compound & space group & system & theory & strain energy per atom [meV/atom] & σ_uniaxial (tensile > 0) [GPa] \\
\hline
tetragonal Mn₂NbNi₄Ta & P4/mmm, #123 & +1% uniaxial strain along [001], other dimensions held & MACE-MPA-0 (machine-learned potential) & 1.237 & 3.009 \\